orthorhombic ordered MgS0.2Se0.8 (Immm), at 8 GPa by DFT-PBEsol (remark: without LO-TO splitting) => highest optical phonon frequency at Γ 347 cm-1
monoclinic LuNbS4 (P2/c) by r2SCAN+SOC => V/N 21.1 Å³ per atom